A defect pair of Y substituting for Hf and S substituting for O in monoclinic HfO2 (space group P2_1/c, #14) (charge 0, spin 1/2, on the O site with 3 Hf at a mean 2.08 Å, about C1 symmetry, nucleus: O with 3 Hf at 2.11 to 2.24 Å and 1 Y at 2.32 Å, 2.92 Å from the atom with the most spin) was studied in HSE (remark: this charge is never the stable one), where its principal ¹⁷O hyperfine value (smallest in size) equals -7.27 MHz, its principal ¹⁷O hyperfine value (middle in size) equals -7.31 MHz, its principal ¹⁷O hyperfine value (largest in size) equals -24.4 MHz and its core-polarization part of the isotropic ¹⁷O hyperfine coupling equals 4.59 MHz. An O atom (neighbours Ga at 1.89 Å (which has 4 O), Zn at 1.99 Å (4 O), Zn at 2.02 Å (4 O), Ga at 2.08 Å (5 O)) in a-InGaZnO4 (cooling rate 270 K/ps) (pristine, quenched model 8, 1 eV broadening, energies calibrated against the measured ZnO peak) was studied in r²SCAN with half a core hole (remark: not checked against measurements; a learned potential made the glass), where its peak cross-section of the O K-edge absorption (1st of 3 peaks) equals 1.22 Mb, its peak cross-section of the O K-edge absorption (2nd of 3 peaks) equals 0.94 Mb and its peak cross-section of the O K-edge absorption (3rd of 3 peaks) equals 0.81 Mb. Within HSE06-D3(BJ)//r²SCAN+rVV10, the reaction In* + F* + Hacnac(g) → In(acnac)* + HF(g) (acnac = 4-iminopent-2-en-2-olate) at a top In atom (originally bonded to 6 F) on InF3(01-12) (lateral cell area of 1.17 nm²) (remark: not checked against measurements) is found to have a reaction energy of the ligand's uptake of -0.48 eV. A Zn atom (bonded to 4 O; 2.93 Å from the defect) at interstitial H (charge -1; as a hydroxyl; nearest metals Zn at 2.5 Å, In at 2.8 Å, Zn at 2.9 Å, Zn at 3.1 Å and In at 3.1 Å) in amorphous InZnO_x (In/Zn = 1/2) was studied in LAK on r²SCAN geometries (remark: such values missed their lab check; a learned potential made the glass; it may ionize in a larger cell; metals trap two of the electrons, and in HSE06 such forms are almost never as stable as charge +1; the sign means little, as η is near 1), where its quadrupole coupling C_Q of ⁶⁷Zn equals 14.3 MHz.